Calculated properties

| compound | symmetry | system | functional | remark | result |
|---|---|---|---|---|---|
| chalcopyrite copper indium selenide | I-42d | under biaxial strain of +2.4% in the (110) plane, other dimensions fixed | r2SCAN+rVV10 | - | energy relative to the unstrained cell 12.09 meV/atom; mean in-plane stress, positive in tension 3.176 GPa |
| Ta2As3P | P1 | - | HSE06 | - | volume 17.2 Å³/atom |
| hexagonal InFeO3 | P63/mmc | at 12 GPa | HSE12s | not the ground state | net moment 1.00 μB/atom |
| MoRu₄Nb₃ | P4/mmm | - | MGGAC | - | density of states within about 0.2 eV of the Fermi level 1.208 states/eV per atom |